Task: estimate the transition-state theory on HSE06-D3(BJ)//r2SCAN+rVV10 result for the reaction [C4H12NSi]* + Ru(dmbd)(CO)3 → [C4H12NSi]Ru(dmbd)(CO)2* + CO (Ru(dmbd)(CO)3 = tricarbonyl(2,3-dimethylbutadiene)ruthenium) at a full inhibitor layer of bis(dimethylamino)dimethylsilane (bound by SiMe2(NMe2)2 + H* → SiC4H12N* + C2H7N; 2.1 per nm²) on amorphous SiO$_2$ film surface with an areal OH density of 4.1/nm² (in-plane cell area 1.45 nm², pressure of the gas 10 Pa) (remark: not checked against measurements; an unconfirmed saddle; one patch of a glass that a learned potential made; the slab has a lower form; with estimated vibrations).
Answer: log10 of the net rate per site in s⁻¹, ignoring competing reactions (150 °C) -19.4, log10 of the net rate per site in s⁻¹, ignoring competing reactions (250 °C) -16.4 and log10 of the net rate per site in s⁻¹, ignoring competing reactions (350 °C) -14.3

Q: What does transition-state theory on ωB97M-V//r2SCAN+rVV10 give for the reaction Mo(CO)6 → Mo(CO)5* + CO at a full inhibitor layer of methanesulfonic acid (bound by MeSO3H + NH2* → CH3SO3* + NH3; 3.4 per nm²), less one molecule per cell, on a-Si$_3$N$_4$ with 4.3 NH$_2$/nm² and 4.3 NH/nm² (in-plane cell area 1.16 nm², pressure of the gas 10 Pa) (remark: not checked against measurements; its edge-sharing tetrahedra may be unusually reactive; one patch of a glass that a learned potential made; the slab has a lower form; with estimated vibrations)?
A: The log10 of the net rate per site in s⁻¹, ignoring competing reactions (150 °C) is -9.5, the log10 of the net rate per site in s⁻¹, ignoring competing reactions (250 °C) is -7.8 and the log10 of the net rate per site in s⁻¹, ignoring competing reactions (350 °C) is -6.6.

Q: What does transition-state theory on optB88-vdW//r2SCAN+rVV10 give for the reaction MoCl5 → MoCl4* + Cl* at a full inhibitor layer of acetic acid (bound by AcOH → C2H3O2* + ½ H2; 6.7 per nm²), less one molecule per cell, on clean Cu(111) (in-plane cell area 1.48 nm², pressure of the gas 10 Pa) (remark: not checked against measurements; from a constrained structure, not a true saddle; the adsorbed precursor is ionized, so this holds only at about one per cell; the inhibitors move aside, over an unknown barrier; the product can fall back, so it assumes a further step that takes 1 s; the top may be a constrained point on the way into the layer; with estimated vibrations)?
A: The log10 of the net rate per site in s⁻¹, ignoring competing reactions (250 °C) is 3.9, the log10 of the net rate per site in s⁻¹, ignoring competing reactions (400 °C) is 0.4 and the log10 of the net rate per site in s⁻¹, ignoring competing reactions (550 °C) is -2.1.

Task: estimate the transition-state theory on r2SCAN+rVV10 result for the reaction O-H* + MoCl5 → O-MoCl4* + HCl at a full inhibitor layer of butanethiol (bound by BuSH + OH* → C4H9S* + H2O; 3.3 per nm²), less one molecule per cell, on amorphous HfO$_2$ film surface with an areal OH density of 6.7/nm² (in-plane cell area 1.19 nm², pressure of the gas 10 Pa) (remark: not checked against measurements; one patch of a glass that a learned potential made; with estimated vibrations).
Answer: log10 of the net rate per site in s⁻¹, ignoring competing reactions (250 °C) 4.1, log10 of the net rate per site in s⁻¹, ignoring competing reactions (400 °C) 4.1 and log10 of the net rate per site in s⁻¹, ignoring competing reactions (550 °C) 4.0

Q: What does transition-state theory on rev-vdW-DF2//r2SCAN+rVV10 give for the reaction O-H* + Hf(NMe2)4 → O-Hf(NMe2)3* + HNMe2 (Hf(NMe2)4 = tetrakis(dimethylamido)hafnium) at a full inhibitor layer of aniline (bound by aniline + OH* → C6H6N* + H2O; 4.5 per nm²) on amorphous Al$_2$O$_3$ film surface with an areal OH density of 7.2/nm² (in-plane cell area 1.11 nm², pressure of the gas 10 Pa) (remark: not checked against measurements; from a constrained structure, not a true saddle; one patch of a glass that a learned potential made; the final products' energy is unknown; the slab has a lower form; with estimated vibrations)?
A: The log10 of the net rate per site in s⁻¹, ignoring competing reactions (150 °C) is -123.0, the log10 of the net rate per site in s⁻¹, ignoring competing reactions (250 °C) is -100.6 and the log10 of the net rate per site in s⁻¹, ignoring competing reactions (350 °C) is -85.3.

Q: What does transition-state theory on optB88-vdW//r2SCAN+rVV10 give for the reaction Ru(dmbd)(CO)3 → Ru(dmbd)(CO)2* + CO* (Ru(dmbd)(CO)3 = tricarbonyl(2,3-dimethylbutadiene)ruthenium) on clean Ru(0001) (in-plane cell area 1.01 nm², pressure of the gas 10 Pa) (remark: r2SCAN+rVV10 missed its lab check on sticking probabilities; an upper limit; no saddle was found)?
A: The log10 of the net rate per site in s⁻¹, ignoring competing reactions (150 °C) is 4.2, the log10 of the net rate per site in s⁻¹, ignoring competing reactions (250 °C) is 4.1, the log10 of the net rate per site in s⁻¹, ignoring competing reactions (350 °C) is 4.1 and the log10 of the net rate per site in s⁻¹, ignoring competing reactions (450 °C) is 4.1.

Task: estimate the transition-state theory on HSE06-D3(BJ)//r2SCAN+rVV10 result for the reaction RuCp2 → Ru(C5H5)* + C5H5* (RuCp2 = bis(cyclopentadienyl)ruthenium) on Cu$_2$O(100) with bridging OH at an areal density of 5.6/nm², standing in for copper's native oxide (in-plane cell area 1.43 nm², pressure of the gas 10 Pa) (remark: r2SCAN+rVV10 missed its lab check on sticking probabilities; its electronic state is in doubt; the product can fall back, so it assumes a further step that takes 1 s; with estimated vibrations).
Answer: log10 of the net rate per site in s⁻¹, ignoring competing reactions (150 °C) -35.5, log10 of the net rate per site in s⁻¹, ignoring competing reactions (250 °C) -31.2, log10 of the net rate per site in s⁻¹, ignoring competing reactions (350 °C) -28.3 and log10 of the net rate per site in s⁻¹, ignoring competing reactions (450 °C) -26.1

Task: estimate the transition-state theory on r2SCAN+rVV10 result for the reaction Ru(dmbd)(CO)3 → Ru(CO)3* + dmbd* (Ru(dmbd)(CO)3 = tricarbonyl(2,3-dimethylbutadiene)ruthenium) at a full inhibitor layer of butanethiol (bound by BuSH → C4H9S* + ½ H2; 5.6 per nm²) on TiN(100) (clean surface) (in-plane cell area 1.78 nm², pressure of the gas 10 Pa) (remark: not checked against measurements; from a constrained structure, not a true saddle; its electronic state is in doubt; the final products' energy is unknown; the inhibitors move aside, over an unknown barrier; the reference layer relaxed to a lower form; with estimated vibrations).
Answer: log10 of the net rate per site in s⁻¹, ignoring competing reactions (150 °C) -74.2, log10 of the net rate per site in s⁻¹, ignoring competing reactions (250 °C) -60.7 and log10 of the net rate per site in s⁻¹, ignoring competing reactions (350 °C) -51.4

Q: What does transition-state theory on rev-vdW-DF2//r2SCAN+rVV10 give for the reaction MoOCl4 → MoCl4* + O* at a full inhibitor layer of butylphosphonic acid (bound by BuPO3H2 → PC4H10O3* + ½ H2; 5.9 per nm²) on clean Mo(110) (in-plane cell area 1.54 nm², pressure of the gas 10 Pa) (remark: not checked against measurements; each molecule is taken to wait as the bound ion; from a constrained structure, not a true saddle; its electronic state is in doubt; other bonds change too; the adsorbed precursor is ionized, so this holds only at about one per cell; the final products' energy is unknown; the inhibitors move aside, over an unknown barrier; the top may be a constrained point on the way into the layer; with estimated vibrations)?
A: The log10 of the net rate per site in s⁻¹, ignoring competing reactions (250 °C) is -70.7, the log10 of the net rate per site in s⁻¹, ignoring competing reactions (400 °C) is -53.7 and the log10 of the net rate per site in s⁻¹, ignoring competing reactions (550 °C) is -43.9.

Task: estimate the transition-state theory on rev-vdW-DF2//r2SCAN+rVV10 result for the reaction Mo(CO)6 → Mo(CO)6* (between the inhibitors) at a full inhibitor layer of (dimethylamino)trimethylsilane (bound by SiMe3(NMe2) → SiC5H14N* + ½ H2; 2.0 per nm²) on bare W(110) (1.48 nm² cell, gas at 10 Pa) (remark: not checked against measurements; from a constrained structure, not a true saddle; the inhibitors move aside, over an unknown barrier; the top may be a constrained point on the way into the layer; with estimated vibrations).
Answer: log10 of the net rate per site in s⁻¹, ignoring competing reactions (150 °C) -0.2, log10 of the net rate per site in s⁻¹, ignoring competing reactions (250 °C) -0.6 and log10 of the net rate per site in s⁻¹, ignoring competing reactions (350 °C) -0.8

Q: What does transition-state theory on optB88-vdW//r2SCAN+rVV10 give for the reaction Si2H6 → SiH2(SiH3)* + H* on Si(100)-p(2×2) (bare surface, buckled dimers) (in-plane cell area 1.18 nm², pressure of the gas 10 Pa) (remark: r2SCAN+rVV10 missed its lab check on sticking probabilities; a lower path may exist; the product can fall back, so it assumes a further step that takes 1 s)?
A: The log10 of the net rate per site in s⁻¹, ignoring competing reactions (150 °C) is 4.4, the log10 of the net rate per site in s⁻¹, ignoring competing reactions (250 °C) is 3.8, the log10 of the net rate per site in s⁻¹, ignoring competing reactions (350 °C) is 3.1 and the log10 of the net rate per site in s⁻¹, ignoring competing reactions (450 °C) is 1.7.

Task: estimate the transition-state theory on r2SCAN+rVV10 result for the reaction O-H* + MoF6 → O-MoF5* + HF on amorphous WO$_3$ slab with a surface OH density of 4.1 per nm², modeling the native oxide on tungsten (in-plane cell area 1.46 nm², pressure of the gas 10 Pa) (remark: this method missed its lab check on sticking probabilities; an upper limit; one patch of a glass that a learned potential made; with estimated vibrations).
Answer: log10 of the net rate per site in s⁻¹, ignoring competing reactions (150 °C) -4.5, log10 of the net rate per site in s⁻¹, ignoring competing reactions (250 °C) -3.7, log10 of the net rate per site in s⁻¹, ignoring competing reactions (350 °C) -3.2 and log10 of the net rate per site in s⁻¹, ignoring competing reactions (450 °C) -2.8

Task: estimate the transition-state theory on optB88-vdW//r2SCAN+rVV10 result for the reaction Ru(tmm)(CO)3 → Ru(tmm)(CO)2* + CO (Ru(tmm)(CO)3 = tricarbonyl(trimethylenemethane)ruthenium) at a full inhibitor layer of butanethiol (bound by BuSH + OH* → C4H9S* + H2O; 5.2 per nm²) on amorphous InGaZnO$_4$ film surface with an areal OH density of 6.9/nm² (in-plane cell area 1.16 nm², pressure of the gas 10 Pa) (remark: not checked against measurements; from a constrained structure, not a true saddle; one patch of a glass that a learned potential made; the final products' energy is unknown; the slab has a lower form; with estimated vibrations).
Answer: log10 of the net rate per site in s⁻¹, ignoring competing reactions (150 °C) -64.3, log10 of the net rate per site in s⁻¹, ignoring competing reactions (250 °C) -52.1 and log10 of the net rate per site in s⁻¹, ignoring competing reactions (350 °C) -43.8

Q: What does transition-state theory on rev-vdW-DF2//r2SCAN+rVV10 give for the reaction C2H5O* + H2O → EtOH + OH* at a full inhibitor layer of ethanol (bound by EtOH + OH* → C2H5O* + H2O; 4.1 per nm²) on amorphous TiO$_2$ film surface with an areal OH density of 4.1/nm² (in-plane cell area 1.46 nm², pressure of the gas 10 Pa) (remark: r2SCAN+rVV10 missed its lab check on layers' densities and losses; one patch of a glass that a learned potential made; the loss may only thin the layer)?
A: The log10 of the net rate per site in s⁻¹, ignoring competing reactions (150 °C) is -0.1, the log10 of the net rate per site in s⁻¹, ignoring competing reactions (250 °C) is 0.0, the log10 of the net rate per site in s⁻¹, ignoring competing reactions (350 °C) is 0.1 and the log10 of the net rate per site in s⁻¹, ignoring competing reactions (450 °C) is 0.2.